Formula  Theory  Modulus of elasticity in shear [GPa]  Elastic modulus (E) [GPa]
walstromite (BaCa2O9Si3)  r2SCAN meta-GGA  44  113